Calculated properties

P42/nmc-phase Hf0.5Zr0.5O2 whose cation sites are 3.12% Y and whose anion sites are 1.56% H, stress-free, Zr16Hf15YO63H SQS supercell, one configuration by DFT (PBEsol) (remark: the same calculation in r2SCAN+rVV10 missed its lab check) -> relative energy with respect to the ferroelectric Pca2_1 phase 45.4 meV per formula unit
Eu-doped tetragonal (P42/nmc) Hf0.5Zr0.5O2 with Eu on 6.25% of cation sites and compensating vacancies on 1.56% of O sites, stress-free, Hf15Zr15Eu2O63 SQS supercell, one configuration by HSE06 on r2SCAN+rVV10 geometries (remark: the same calculation in r2SCAN+rVV10 missed its lab check) -> relative energy with respect to the ferroelectric Pca2_1 phase 19.8 meV per formula unit
tetragonal (P42/nmc) Hf0.25Zr0.75O2 with Si on 3.12% of the cation sites, stress-free, one quasi-random Zr24Hf7SiO64 cell by HSE06 on r2SCAN+rVV10 geometries (remark: the same calculation in r2SCAN+rVV10 missed its lab check) -> relative energy with respect to the ferroelectric Pca2_1 phase -4.2 meV per formula unit
Si/Ce co-doped tetragonal Hf0.5Zr0.5O2 (P42/nmc) with 3.12% Si and 3.12% Ce on the cation sites, stress-free, Hf15Zr15SiCeO64 SQS supercell, one configuration by r2SCAN meta-GGA (remark: the same calculation in r2SCAN+rVV10 missed its lab check; the tetragonal cell is distorted, and is tetragonal only on average) -> relative energy with respect to the ferroelectric Pca2_1 phase -4.7 meV per formula unit
yttrium and vanadium co-doped Hf0.5Zr0.5O2, antipolar orthorhombic phase (Pbca), at 9.38% and 9.38% of cation sites, respectively, stress-free, Hf13Zr13Y3V3O64 SQS supercell, one configuration by HSE06 on r2SCAN+rVV10 geometries (remark: not checked against measurements; the polar phase is strongly distorted) -> relative energy with respect to the ferroelectric Pca2_1 phase 47.3 meV per formula unit
tetragonal (P42/nmc) Hf0.5Zr0.5O2 with Tb on 12.5% of the cation sites and compensating vacancies on 3.12% of the O sites, stress-free, one quasi-random Hf14Zr14Tb4O62 cell by DFT-LDA (remark: the same calculation in r2SCAN+rVV10 missed its lab check; the tetragonal cell is distorted, and is tetragonal only on average; nearer to cubic than to tetragonal) -> relative energy with respect to the ferroelectric Pca2_1 phase -39.7 meV per formula unit
monoclinic ZrO2 (P21/c) alloyed with Sc and Mo at 12.5% and 6.25% of the metal sites, respectively, stress-free, Zr26Sc4Mo2O64 SQS supercell, one configuration by r2SCAN meta-GGA (remark: not checked against measurements) -> relative energy with respect to the ferroelectric Pca2_1 phase -49.1 meV per formula unit
P21/c monoclinic ZrO2 with cation-site V (3.12%) and anion-site N (1.56%), stress-free, Zr31VO63N SQS supercell, one configuration by r2SCAN+rVV10 (remark: not checked against measurements) -> relative energy with respect to the ferroelectric Pca2_1 phase -33.4 meV per formula unit
P42/nmc-phase HfO2 whose cation sites are 12.5% Gd and whose anion sites are 6.25% F, stress-free, Hf28Gd4O60F4 SQS supercell, one configuration by r2SCAN meta-GGA (remark: the same calculation in r2SCAN+rVV10 missed its lab check; the tetragonal cell is distorted, and is tetragonal only on average) -> relative energy with respect to the ferroelectric Pca2_1 phase 32.4 meV per formula unit
Tm-doped tetragonal (P42/nmc) Hf0.5Zr0.5O2 with Tm on 6.25% of cation sites and compensating vacancies on 1.56% of O sites, stress-free, Hf15Zr15Tm2O63 SQS supercell, one configuration by DFT (PBEsol) (remark: the same calculation in r2SCAN+rVV10 missed its lab check) -> relative energy with respect to the ferroelectric Pca2_1 phase 19.6 meV per formula unit
tetragonal (P42/nmc) ZrO2 with Y on 12.5% of the cation sites, Ge on 6.25% of the cation sites and compensating vacancies on 3.12% of the O sites, stress-free, one quasi-random Zr26Y4Ge2O62 cell by HSE06 on r2SCAN+rVV10 geometries (remark: the same calculation in r2SCAN+rVV10 missed its lab check; the polar phase is strongly distorted) -> relative energy with respect to the ferroelectric Pca2_1 phase -44.1 meV per formula unit
La-doped tetragonal (P42/nmc) Hf0.75Zr0.25O2 with La on 12.5% of cation sites and compensating vacancies on 3.12% of O sites, stress-free, Hf21Zr7La4O62 SQS supercell, one configuration by DFT (PBEsol) (remark: the same calculation in r2SCAN+rVV10 missed its lab check; the tetragonal cell is distorted, and is tetragonal only on average; nearer to cubic than to tetragonal) -> relative energy with respect to the ferroelectric Pca2_1 phase -22.4 meV per formula unit
monoclinic HfO2 (P21/c) alloyed with Sc and V at 6.25% and 6.25% of the metal sites, respectively, stress-free, Hf28Sc2V2O64 SQS supercell, one configuration by DFT (PBEsol) (remark: not checked against measurements) -> relative energy with respect to the ferroelectric Pca2_1 phase -58.0 meV per formula unit
monoclinic (P21/c) ZrO2 with Y on 3.12% of the cation sites, Gd on 3.12% of the cation sites and compensating vacancies on 1.56% of the O sites, stress-free, one quasi-random Zr30YGdO63 cell by r2SCAN meta-GGA (remark: not checked against measurements) -> relative energy with respect to the ferroelectric Pca2_1 phase -39.6 meV per formula unit
tetragonal P42/nmc Hf0.25Zr0.75O2 with Ti substituting 3.12% of the cations, stress-free, Zr24Hf7TiO64 SQS supercell, one configuration by DFT-LDA (remark: the same calculation in r2SCAN+rVV10 missed its lab check) -> relative energy with respect to the ferroelectric Pca2_1 phase 20.3 meV per formula unit
antipolar orthorhombic (Pbca) ZrO2 with S on 3.12% of the anion sites, no external stress, supercell composition Zr32O62S2 by HSE06 on r2SCAN+rVV10 geometries (remark: not checked against measurements) -> relative energy with respect to the ferroelectric Pca2_1 phase -17.4 meV per formula unit
monoclinic (P21/c) HfO2 with Ba on 6.25% of the cation sites and W on 6.25% of the cation sites, stress-free, one quasi-random Hf28Ba2W2O64 cell by DFT (PBEsol) (remark: not checked against measurements) -> relative energy with respect to the ferroelectric Pca2_1 phase -32.3 meV per formula unit
non-polar orthorhombic (Pbcn) HfO2 with Mg on 3.12% of the cation sites and Mo on 3.12% of the cation sites, stress-free, one quasi-random Hf30MgMoO64 cell by HSE06 on r2SCAN+rVV10 geometries (remark: not checked against measurements) -> relative energy with respect to the ferroelectric Pca2_1 phase -19.7 meV per formula unit
antipolar orthorhombic (Pbca) HfO2 with N on 1.56% of the anion sites and F on 1.56% of the anion sites, stress-free, Hf32O62NF cell by HSE06 on r2SCAN+rVV10 geometries (remark: not checked against measurements) -> relative energy with respect to the ferroelectric Pca2_1 phase -11.8 meV per formula unit
Li-doped tetragonal (P42/nmc) HfO2 with Li on 6.25% of cation sites and compensating vacancies on 4.69% of O sites, stress-free, Hf30Li2O61 SQS supercell, one configuration by DFT-LDA (remark: the same calculation in r2SCAN+rVV10 missed its lab check; the tetragonal cell is distorted, and is tetragonal only on average) -> relative energy with respect to the ferroelectric Pca2_1 phase -38.9 meV per formula unit
Si/Ti co-doped tetragonal ZrO2 (P42/nmc) with 3.12% Si and 3.12% Ti on the cation sites, stress-free, Zr30SiTiO64 SQS supercell, one configuration by r2SCAN meta-GGA (remark: the same calculation in r2SCAN+rVV10 missed its lab check; the polar phase is strongly distorted) -> relative energy with respect to the ferroelectric Pca2_1 phase -11.1 meV per formula unit
La/W co-doped tetragonal ZrO2 (P42/nmc) with 6.25% La and 3.12% W on the cation sites, stress-free, Zr29La2WO64 SQS supercell, one configuration by r2SCAN+rVV10 (remark: this method missed its lab check) -> relative energy with respect to the ferroelectric Pca2_1 phase -9.3 meV per formula unit
antipolar orthorhombic (Pbca) ZrO2 with S on 1.56% of the anion sites, no external stress, supercell composition Zr32O63S by r2SCAN+rVV10 (remark: not checked against measurements) -> relative energy with respect to the ferroelectric Pca2_1 phase -16.0 meV per formula unit
Hf0.75Zr0.25O2 + 6.25 at.% Ti (cation basis), orthorhombic Pbca, antipolar, stress-free, Hf23Zr7Ti2O64 SQS supercell, one configuration by r2SCAN meta-GGA (remark: not checked against measurements) -> relative energy with respect to the ferroelectric Pca2_1 phase -11.6 meV per formula unit